Simulation summary

At the RPBE level, a single Mo adatom at a square-microfacet (A-type) step on the Pt(111) surface (remark: the adatom is metastable, as it's lower once it enters or rearranges the surface; functionals disagree on its spin) shows an energy at the step's foot relative to the terrace of -1.195 eV.